DFT results

Formula  Case  Method  Remark  Ground-state q_Bader(Zn) [e]  QTAIM charge of Zn in the presence of the core hole, including the hole's charge [e]
unfunctionalized (10-10) face of ZnO in the wurtzite structure  surface Zn atom (bonded to 3 O, and to Cl of the adsorbate; level with the adsorbate-free surface's top heavy atom; Zn-O 1.89 to 2.00 Å, Zn-adsorbate Cl 2.46 Å) beside reacted HCl (split into Cl (on Zn) and H (on O)), adsorption density 0.75 nm⁻²  r2SCAN on r2SCAN+rVV10 geometries  other products may be lower  1.26  1.82